Simulation summary

hcp rhenium; isotropic Eliashberg theory in r2SCAN; Tc (iso. Eliashberg, r2SCAN) 6.2 K [lab value: superconducting temperature 1.7 K (bulk)]
Nb2B2C (P-3m1, trigonal); isotropic Eliashberg theory in r2SCAN; Tc (iso. Eliashberg, r2SCAN) 6.4 K
WRhPt (Imm2, orthorhombic); isotropic Eliashberg theory in r2SCAN; Tc (iso. Eliashberg, r2SCAN) 0.4 K
Cr2BeSiB2 (Amm2, orthorhombic); isotropic Eliashberg theory in r2SCAN; Tc (iso. Eliashberg, r2SCAN) 0.0 K
Ac3ThBi4 (Cmmm, orthorhombic); isotropic Eliashberg theory in r2SCAN; Tc (iso. Eliashberg, r2SCAN) 0.0 K
TaPdPt2 (I4/mmm, tetragonal); isotropic Eliashberg theory in r2SCAN; Tc (iso. Eliashberg, r2SCAN) 0.0 K
V6GeAs (Pm-3); isotropic Eliashberg theory in r2SCAN; Tc (iso. Eliashberg, r2SCAN) 13.9 K
Zr6NbN7 (R-3, rhombohedral); isotropic Eliashberg theory in r2SCAN; Tc (iso. Eliashberg, r2SCAN) 16.3 K
BeTaTe (Cmcm, orthorhombic); isotropic Eliashberg theory in r2SCAN; Tc (iso. Eliashberg, r2SCAN) 5.0 K
Ti4N3 (Cmmm, orthorhombic); isotropic Eliashberg theory in r2SCAN; Tc (iso. Eliashberg, r2SCAN) 1.5 K
TiNb2C3 (P-3m1, trigonal); isotropic Eliashberg theory in r2SCAN; Tc (iso. Eliashberg, r2SCAN) 9.0 K
Ho4Sb3 (I-43d, cubic); isotropic Eliashberg theory in r2SCAN; Tc (iso. Eliashberg, r2SCAN) 1.6 K
BiTh3Te2 (P-3m1, trigonal); isotropic Eliashberg theory in r2SCAN; Tc (iso. Eliashberg, r2SCAN) 0.0 K
CeCo4B4-type HoRh4B4; isotropic Eliashberg theory in r2SCAN; Tc (iso. Eliashberg, r2SCAN) 13.5 K [lab value: HoRh4B4 (B4LuRh4 type, Ccce): superconducting temperature 1.4 K]
Hf2Zr3Ga3 (P63/mcm, hexagonal); isotropic Eliashberg theory in r2SCAN; Tc (iso. Eliashberg, r2SCAN) 4.1 K
Pd3Se4 (C2/m, monoclinic); isotropic Eliashberg theory in r2SCAN; Tc (iso. Eliashberg, r2SCAN) 0.7 K